Calculated properties

- ordered Mg0.5Zn0.5O [#156], 17% unlike-species pairs, P3m1 ordering: PBEsol (remark: doubtful: it includes the strain energy of another functional's geometry) energy relative to the P3m1 order with 33% unlike pairs 2.357 meV/atom